r²SCAN+rVV10 gives CdPSe3 on GaS an adhesion energy of 12.5 meV Å⁻², an interlayer distance d of 3.51 Å and an interface dipole energy of 0.00838 eV.

r²SCAN with HSE06 band edges gives the Mo/SiGe (110) metal-semiconductor junction an electron injection barrier of 0.719 eV and a hole injection barrier of 0.315 eV.

r²SCAN+rVV10 gives Pnma SrCaSi(001) on F-43m InP(111)B a work of separation of 1.67 J/m2, a minimum distance across the interface d_min of 2.30 Å and an interface dipole potential of -2.84 eV.

r²SCAN gives amorphous SiO2 covered by Pt3Ga (remark: a learned potential made the glass) an effective workfunction Φ_eff of 4.86 eV, a work function of the metal surface exposed by separating the interface of 5.06 eV and an unrelaxed interfacial separation energy per unit area of 0.232 J/m2.